Computed values

formula  symmetry  theory  Mn²⁺ emission energy (r2SCAN+U) [eV]
cadmium iodate (Cd(IO<sub>3</sub>)<sub>2</sub>)  C2/c  r2SCAN+U, scaled to measurement  2.35
calcium cyanamide (CaCN<sub>2</sub>)  R-3m  r2SCAN+U, scaled to measurement  1.91
LiCdPO<sub>4</sub>  I-4  r2SCAN+U, scaled to measurement  2.37
CaMgCl<sub>4</sub>  P2/m  r2SCAN+U, scaled to measurement  1.97